Simulation summary

Crystal; Case; Theory; ⟨ε^S⟩, static relative permittivity; Clamped static relative permittivity along a (long axis); Static dielectric constant along b at fixed strain; Static relative permittivity ε_r along the polar c-axis at constant strain
Pca2_1 HfO2:Mo with 12.5% Mo and 6.25% charge-compensating vacancies, both on the cation sublattice; stress-free, one quasi-random Hf26Mo4O64 cell; HSE06; 24.8; 20.6; 27.1; 26.5